Calculated properties

triclinic Ti4FeCoIn2 [P-1]; PBEsol; formation enthalpy -0.30 eV per atom